{"compound": "LuZrNS2", "space_group": "P21/c", "system": "compare: mixture", "method": "RPBE", "GGA-RPBE atomic volume [Å^3/atom]": 18.60, "ΔE_f (RPBE) [eV atom⁻¹]": -1.663}